Computed values

PET-OMat-S (machine-learned potential) run on K₂Mg₂CuAgSe₄ [P1̄] (remark: doubtful: the cell and its end members may not have kept one structure) finished: energy of mixing from KMgCuSe2 and KMgAgSe2 in the P2/c structure = -0.333 meV/atom